{"formula": "Ag₅Mg₆", "sg": "Immm, orthorhombic", "xc": "r2SCAN", "Fermi-level density of states [per eV per atom]": 0.31}
{"formula": "Sn₂MgY₂", "sg": "P4/mbm, tetragonal", "xc": "r2SCAN", "Fermi-level density of states [per eV per atom]": 0.30}
{"formula": "Ti2Ir3Ga2", "sg": "R-3m", "xc": "r2SCAN", "Fermi-level density of states [per eV per atom]": 0.26}
{"formula": "E-phase Al₁₈Cr₂Mg₃", "xc": "r2SCAN", "Fermi-level density of states [per eV per atom]": 0.31}
{"formula": "CuRh₅Sc₂Si₂", "sg": "P4/mbm, tetragonal", "xc": "r2SCAN", "Fermi-level density of states [per eV per atom]": 0.36}
{"formula": "InCu₂Ca₂", "sg": "Cmmm, orthorhombic", "xc": "r2SCAN", "Fermi-level density of states [per eV per atom]": 0.56}
{"formula": "Rb3SrCe2S6", "sg": "C2/m", "xc": "r2SCAN+rVV10", "Fermi-level density of states [per eV per atom]": 0.90}
{"formula": "LaPd2Cu3", "sg": "P6/mmm", "xc": "r2SCAN", "Fermi-level density of states [per eV per atom]": 0.23}